DFT results

NiSiTi (100) [P4/nmm, #129], 5.4 Å thick film by DFT-LDA => E_vac − EF 4.13 eV